First-principles data

compound; space group; case; functional; result; experimental value
Al2GeSiAs2; P3m1; -; DFT-r2SCAN; formation enthalpy -0.36 eV/atom; -
rock-salt indium phosphide; Fm-3m; (210) surface; DFT-r2SCAN; electron work function 4.66 eV; InP (zincblende, F-43m): work function 4.65 eV (5e+15 carriers per cm³, 300 K, n-type, photoemission)
Mg3NiO4; Pm-3m; -; r2SCAN+U+rVV10; "strongest IR peak position 421 1/cm; band strength A of the most intense infrared absorption 2996 km/mol per formula unit; ΣI_IR/V (all modes) 62.92 km/mol per Å³; ratio of strongest-line to total infrared intensity (I_max/I_tot) 65 %; highest zone-centre vibrational wavenumber excluding the longitudinal-optical (LO) shift 541 1/cm"; -
TiNbTe4; P2/c; -; r2SCAN+rVV10; formation enthalpy -0.66 eV/atom; -
ScZr2N3; P63/mmc; -; r2SCAN+rVV10; volume per atom 11.9 Å^3/atom; -
ScSiS; P3m1; -; DFT-PBEsol; net spin moment 0.00 Bohr magnetons per atom; -
ZnGa3; P42/mnm; -; DFT-r2SCAN; "density ρ 5.95 g cm⁻³; cohesive energy of the solid 2.30 eV/atom; total density of states (TDOS) at E_F 0.318 per eV per atom"; -
K3Ba2Bi5O15; R-3m; -; r2SCAN+rVV10; "smallest eigenvalue of the plasma frequency tensor 3.43 eV; middle principal plasma frequency normalised by the highest 1; solar absorptance of a flat surface 61 %; light transmittance τ_v of a layer of thickness 200 nm under daylight illumination 9 %; plasmonic quality factor −ε_1/ε_2 at 555 nm 0.00; reflectance at 555 nm 10 %"; -
MgAl2SiN4; Pmn21; -; DFT-HSE06; volume per atom 10.5 Å^3/atom; -
LuCuTe2; P3m1; -; DFT-r2SCAN; net spin moment 0.00 Bohr magnetons per atom; -
Cd5Si2As6; P212121; -; r2SCAN+rVV10; net spin moment 0.00 Bohr magnetons per atom; -
Ta4CoSi; Cmme; -; DFT-r2SCAN; formation enthalpy -0.40 eV/atom; -
ZnSiAsP; I212121; -; DFT-r2SCAN; formation enthalpy -0.33 eV/atom; -
indium monosulfide; Pbca; temperature: 300; DFT-r2SCAN; κ_ph ∥ c (300 K, BTE, r2SCAN) 7.09 W m-1 K-1; -
YGe4; Cmmm; -; r2SCAN, from the optical spectrum; Drude plasma frequency 5.86 eV; -
MgHgSi2As4; I-4; -; G0W0 with spin-orbit coupling; computed electronic band gap 1.53 eV; -